Simulation summary

Si(110) slab with H atoms on the remaining surface sites, band of the antisymmetric Si-Cl stretch of Cl bonded to Si (one mode per cell) at the reacting site after the step SiH2Cl2(g) → SiHCl2* + H* (at two bonded surface atoms (bare Ge and bare Ge)), in-plane cell area of 1.3 nm² by DFT-PBEsol (remark: the product may have lower forms) => harmonic vibrational frequency 546 cm^-1
beta-gallium oxide (C2/m, No. 12), C_O–Zn_Ga center, charge +3, at a 4-fold site of Ga and a 3-fold site of O, C1 symmetry, local vibrational mode: the highest of 3, mainly a stretch of O-C by RPBE at r²SCAN's lattice (remark: its lab check passed, but had no case like this) => harmonic frequency 1464 cm^-1